Computed values

Calculations on rhombohedral Zn5Te4Se in #160 with DFT (r2SCAN) yield a calculated density of 5.55 g/cc, an energy relative to competing phases of 18 meV atom⁻¹ and a cohesive energy (E_coh) of 2.50 eV/atom.
With r²SCAN+U, we obtain for normal spinel zinc iron oxide (remark: without scattering by spins) a κL along a at 300 K (BTE, r2SCAN+U) of 19.81 W/m-K, a b-axis lattice thermal conductivity κl at T = 300 K from Boltzmann transport theory at the r²SCAN+U level of 19.81 W/m-K, a κph ∥ c (300 K, BTE, r2SCAN with Hubbard U) of 19.81 W/m-K, a r2SCAN+U Boltzmann-transport lattice thermal conductivity κl along the highest-κ direction at 300 K of 19.81 W/m-K and an orientation-averaged κph at 300 K with all elements monoisotopic (Boltzmann transport, r2SCAN with a Hubbard U correction) of 20.13 W/m-K. When ZnFe2O4 (Fd-3m) is measured, the thermal conductivity is 0.0406 W/(cm K), or 4.06 W/(m K) (ceramic, 293 K, sintered at 1300 C) and the thermal conductivity is 6.28 W/(m K) (normal spinel, 298 K, approximate value).
With r²SCAN+U, we obtain for tetragonal YCrO4 (yttrium chromate(V)) in #141 a theoretical lowest direct bandgap of 0.62 eV.
With DFT (r2SCAN), we obtain for Sm2MnRhO6 in P-1 a calculated density of 7.86 g/cc and an energy relative to competing phases of 17 meV atom⁻¹.
Calculations on rhombohedral Cd2GeO4 (cadmium orthogermanate) in #148 with r²SCAN with independent particles and HSE06's gap, at 589 nm yield an optical birefringence at λ = 589 nm (provided ħω is below the direct bandgap) of 0.029 and an index of refraction at λ = 589 nm (if hν is below the direct bandgap) of 1.84.
With DFT (r2SCAN), we obtain for Cr3Si-type HgTi3 a max. atomic moment of 0.38 Bohr magnetons, a spontaneous magnetization of 0.00 T, an absolute DOS spin polarization at EF of 0.00 % and a ferromagnetic stabilization energy relative to the lowest competing magnetic order of -5 meV per magnetic atom.
With BSE on r²SCAN, we obtain for orthorhombic Pa2CeO7 in #71 a X-ray linear dichroism (XLD) at the oxygen K edge of 0.61 Mb and a redshift of the first oxygen K-edge peak from the conduction band onset by the Bethe-Salpeter equation of -0.5 eV.
Calculations on trigonal WTeSe in #164 (temperature: 900, carriers: electrons, doping: 19) with AMSET, without screening, in r²SCAN with spin-orbit coupling yield an n-type carrier mobility at 900 K computed with AMSET of 62 cm²/Vs and an AMSET-predicted Seebeck coefficient α at 900 K for 10¹⁹ cm⁻³ electron doping of -554 μV K⁻¹.
With HSE06, with r²SCAN's spin-orbit correction, we obtain for β-Ge3N4 in P63/m a theoretical band gap energy Eg of the photodiode material of 3.74 eV.
Calculations on a (100)-oriented surface of Ga-jadeite (GaNaSi2O6) with DFT (r2SCAN) yield a surface energy of 1.01 J m-2.
With DFT (r2SCAN), we obtain for tetragonal Y5SbTe4 in #139 a shear modulus G of 27 GPa and a Young's modulus E of 71 GPa.
Calculations on zinc-blende ZnSe in F-43m with a fit to the RPA's screening (on r²SCAN's bands) yield an inverse range of the dielectric screening of 1.22 Å⁻¹.